Q: What does HISS give for the Mn3Fe2Co2 (11-20) surface [R-3m] (slab thickness = 4.8 Å) (remark: doubtful)?
A: The calculated band gap is 0.0 eV.

Task: estimate the v2-sregTM result for the Co_Ge defect in Y5Ge3 [P63/mcm] (16.7% Co doping).
Answer: density of states within about 0.4 eV of the Fermi level 0.724 states/eV per atom

Q: What does MACE-MPA-0 (machine-learned potential) give for Ir5RhCo8 [C2]?
A: The formation energy is 0.1 eV per atom.

Q: What does PBEsol give for the Ba_Sr defect (20-fold site) in SrCu3 [C2/m] (1 of 9 replaced)?
A: The density of states within about 0.4 eV of the Fermi level is 0.463 states/eV per atom.

Task: estimate the PBEsol result for a (10-11)-oriented slab of ZrB2 (≈13 Å thick, Zr → Hf substitution at the outermost Zr sites).
Answer: density of states within about 0.2 eV of the Fermi level 0.210 states/eV per atom

Q: What does r2SCAN give for ZrMnIrGe [F-43m] (remark: doubtful)?
A: The mean electron effective mass is 2.10 electron masses.

Q: What does PBEsol give for the (11-20) surface of Cd4ZnS4Te [R3m] (6.2 Å film)?
A: The surface energy is 0.3 J/m².

Task: estimate the r2SCAN+rVV10 result for Ni3Cu2Al [P-3m1].
Answer: density of states within about 0.4 eV of the Fermi level 0.805 states/eV per atom

Q: What does r2SCAN give for F substituting for O (4-fold site) in La3Ni2O6 [I4/mmm] (1 in 18)?
A: The density of states within about 0.4 eV of the Fermi level is 0.153 states/eV per atom, the spin polarisation near the Fermi level is -24.99 %, the net spin moment of the cell is 4 μB and the largest spin moment on one atom is 0.719 μB.

Task: estimate the HSE06 result for the MgCdSTe (11-20) surface [R3m] (slab thickness = 4.3 Å).
Answer: surface energy 0.2 J/m²

Q: What does WC give for the Cu2Al (001) surface [Cmcm] (slab thickness = 10.6 Å) (remark: doubtful: it includes the strain energy of another functional's geometry)?
A: The surface energy is 1.5 J/m².

Q: What does PET-MAD-S 1.6 (machine-learned potential) give for SrAgCu2Sb2 [P-3m1]?
A: The volume is 22 Å³ per atom.

Q: What does PBEsol give for HfZrMoN3 [P-6m2]?
A: The density of states within about 0.4 eV of the Fermi level is 0.535 states/eV per atom.

Q: What does HSE06 give for the Ba_i⁰ defect in Ba2CaAu3Sn4 [P-4m2] (pure-element reservoirs, 30-atom supercell) (remark: doubtful: it includes the strain energy of another functional's geometry)?
A: The formation energy is 0.9 eV.

Q: What does r2SCAN+D3(BJ)-ATM give for the Zn_Ga defect in La5Ru3Ga2 [I213] (1 of 8 replaced)?
A: The largest spin moment on one atom is 0.035 μB.

Q: What does HSE06 give for the Si (010) surface [P21/m] (d_slab = 3.8 Å, hydrogen termination)?
A: The distance between the film's outermost nuclei other than H is 2.032 Å and the shortest distance between two atoms other than H is 2.315 Å.

Q: What does r2SCANh give for Ti2MnF9 [P-3m1]?
A: The calculated widest gap near the Fermi level is 2.268 eV and the largest spin moment on one atom is 4.629 μB.

Q: What does PBEsol give for Ag2HgGeS4 [I-4]?
A: The formation energy is -0.2 eV per atom.

Q: What does HISS+SOC give for ScSb5Se3Te6 [P1]?
A: The calculated widest gap near the Fermi level is 0.711 eV and the calculated gap between filled and empty levels is 0.711 eV.

Q: What does HSE06 give for a (001)-oriented slab of Pd2Ni (roughly 12 Å in thickness, a {110} face of the cubic parent, outermost palladium substituted with copper)?
A: The net magnetic moment is 0.4 μB per atom.

Q: What does rev-vdW-DF2 give for ScSbS3 [P21/m]?
A: The volume is 23 Å³ per atom.

Task: estimate the r2SCAN result for the v_S⁰ defect (site 1 of 2) in VS2N3Br2 [P-1] (32-atom simulation cell) (remark: doubtful: differences from other cells or methods may come from unequal k-meshes, smearings or other settings).
Answer: largest spin moment on one atom 1.282 μB

Q: What does r2SCAN+SOC give for the Pd6Au5Ag (001) surface [P2/m] (slab thickness = 20.6 Å) (remark: doubtful: it includes the strain energy of another functional's geometry)?
A: The surface energy is 1.2 J/m².

Task: estimate the HISS result for Ta2Co6B [Fm-3m].
Answer: largest spin moment on one atom 1.104 μB

Task: estimate the PBEsol result for the AuAlS2 (010) surface [P2/c] (slab thickness = 14.1 Å).
Answer: ionization potential 5.3 eV

Task: estimate the PBEsol result for the Sr_La defect (site 1 of 2) in La3TiPd12 [P4/mmm] (1 of 6 replaced).
Answer: substitution energy 1.7 eV

Task: estimate the r2SCAN result for the V_Fe⁰ defect in CdFe2O4 [I41/amd] (pure-element reservoirs, 28-atom supercell) (remark: doubtful).
Answer: formation energy 5.1 eV

Task: estimate the r2SCAN result for Mo substituting for Nb in NbMnPd2 [P4/mmm] (1 in 8) (remark: doubtful).
Answer: lattice constant a 3.918 Å, lattice constant c 3.954 Å, mean distance from the doped site to its 12 nearest neighbours 2.766 Å and change in volume per atom -0.151 %

Q: What does vdW-DF3-opt1 give for the V_Mg⁰ defect (next to 4 Ga and 8 Mg) in Mg6GaSn [P4/mmm] (pure-element reservoirs, 32-atom supercell)?
A: The formation energy is 0.5 eV.

Q: What does r2SCAN-L give for the V_Mg⁰ defect in CaMgRh2Ge2 [C2/m] (pure-element reservoirs, 24-atom supercell) (remark: doubtful: it includes the strain energy of another functional's geometry)?
A: The formation energy is 1.3 eV.

Task: estimate the r2SCAN+SOC result for the In_i⁰ defect in InGaBP3 [Imm2] (30-atom simulation cell).
Answer: calculated widest gap near the Fermi level 0.300 eV and calculated gap between filled and empty levels 0.000 eV

Q: What does PBEsol give for the Zr4ZnIn (110) surface [C2/m] (slab thickness = 3.6 Å)?
A: The work function is 3.4 eV.